DFT results

amorphous HfO2 surface with an OH density of 6.7 nm⁻², reaction C5H7O2* + H* → Hacac at a full inhibitor layer of acetylacetone (enol) (bound by Hacac + OH* → C5H7O2* + H2O; 3.3 per nm²), slab cell with a surface area of 1.19 nm²; r2SCAN+rVV10 (remark: one patch of a glass that a learned potential made); partial charge of the reacting H atom at the transition state from Bader analysis 0.64 e
amorphous SiO2 surface with an OH density of 4.1 nm⁻², reaction O-H* + Ru(acac)3 → O-Ru(acac)2* + Hacac (Ru(acac)3 = tris(acetylacetonato)ruthenium) at a full inhibitor layer of bis(dimethylamino)dimethylsilane (bound by SiMe2(NMe2)2 + H* → SiC4H12N* + C2H7N; 2.1 per nm²), less one molecule per cell,, slab cell with a surface area of 1.45 nm²; r2SCAN+rVV10 (remark: one patch of a glass that a learned potential made; the reference layer relaxed to a lower form; the slab has a lower form); partial charge of the reacting H atom at the transition state from Bader analysis 0.66 e; partial charge of the reacting Ru atom at the transition state from Bader analysis 1.67 e